Simulation summary

Crystal	Symmetry	System	Functional	Result
barium mercury selenide BaHgSe	P6<sub>3</sub>/mmc	-	DD-r2SCANH with spin-orbit coupling	calculated E<sub>g</sub> 0.9 eV
lutetium nitride LuN	Fm-3m	-	r2SCAN+rVV10	magnetization M 0.0 μB/atom
Ho16Ga31Sb	Cm	(101) surface	r2SCAN meta-GGA	molecular H<sub>2</sub> adsorption energy (DFT, r2SCAN) -0.24 eV
sodium niobium oxide Na<sub>7</sub>Nb<sub>2</sub>O<sub>9</sub>	P-1	-	r2SCAN meta-GGA	density 3.71 g/cm3; E<sub>coh</sub> 4.81 eV per atom
TaPt5Be	P4/mmm	-	r2SCAN meta-GGA	mean atomic volume 15 A^3/atom
rubidium tantalum tungsten selenide RbTaW<sub>2</sub>Se<sub>6</sub>	P-62m	-	r2SCAN+rVV10	magnetization M 0.0 μB/atom
beta-Al2Te3	P21/c	Sb on Te's site	the study of a defect (r2SCAN+rVV10, against HSE06's band edges, with one trapped carrier's self-interaction removed)	ΔH<sub>f</sub> of the defect at E<sub>F</sub> = E<sub>VBM</sub> + E<sub>g</sub>/2 in its most favorable growth limit 0.96 eV
Tm<sub>2</sub>YSiO<sub>5</sub>N	Cmc2<sub>1</sub>	-	r2SCAN meta-GGA	ΔE<sub>f</sub> -3.4 eV per atom
magnesium zirconium sulfide MgZrS<sub>2</sub>	P6<sub>3</sub>/mmc	(10-12) face	r2SCAN meta-GGA	surface energy per unit area 1.3 J/m2
KHC2O	P1	-	r2SCAN+rVV10	mean atomic volume 12 A^3/atom
hafnium tantalum carbide Hf<sub>2</sub>Ta<sub>4</sub>C<sub>5</sub>	R-3m	-	r2SCAN meta-GGA	mean atomic volume 12 A^3/atom
calcium magnesium molybdenum sulfide CaMgMo<sub>6</sub>S<sub>8</sub>	P-1	neutral sulfur vacancy defect, in the sulfur-rich limit	r2SCAN+rVV10	defect formation enthalpy ΔH<sub>f</sub> 3.8 eV
intermetallic Y<sub>2</sub>Zn<sub>3</sub>	Cmcm	-	r2SCAN meta-GGA	ΔE<sub>f</sub> -0.4 eV per atom
orthorhombic Sc<sub>2</sub>Mo<sub>3</sub>O<sub>12</sub>	-	-	r2SCAN meta-GGA	shear modulus 24 GPa; Young's modulus E 57 GPa
LaZnAsO	P6<sub>3</sub>mc	-	r2SCAN meta-GGA	magnetization M 0.0 μB/atom
intermetallic TaNi<sub>2</sub>Pt	Pmn2<sub>1</sub>	-	r2SCAN meta-GGA	ΔE<sub>f</sub> -0.5 eV per atom
sodium tin nitride NaSnN	P6<sub>3</sub>mc	-	r2SCAN+rVV10	density 4.95 g/cm3; E<sub>coh</sub> 3.34 eV per atom
lutetium yttrium scandium carbide Lu<sub>2</sub>YScC<sub>3</sub>	P222<sub>1</sub>	-	r2SCAN+rVV10	density 7.92 g/cm3; decomposition energy ΔE<sub>d</sub> (compound minus competing phases) 29 meV per atom; E<sub>coh</sub> 6.36 eV per atom
titanium silicide TiSi	I4<sub>1</sub>/amd	-	r2SCAN meta-GGA	magnetization M 0.0 μB/atom
magnesium rhodium antimonide MgRhSb	F-43m	-	r2SCAN+rVV10	bulk elastic modulus 111 GPa
thorium germanide Th<sub>3</sub>Ge<sub>5</sub>	P-62m	-	r2SCAN meta-GGA	magnetization M 0.0 μB/atom
intermetallic Lu<sub>2</sub>Hf<sub>3</sub>	Cmcm	compare: mixture	DFT-LDA	V<sub>LDA</sub> 22.61 A^3/atom; E<sub>f</sub> (LDA) 0.021 eV per atom
intermetallic Ta<sub>5</sub>Ru<sub>6</sub>Sn(121) surface	P2/m	-	r2SCAN meta-GGA	surface energy per unit area 2.0 J/m2
TiSi<sub>2</sub>P<sub>4</sub>	R3m	-	HSE06 hybrid DFT	calculated E<sub>g</sub> (direct) 1.22 eV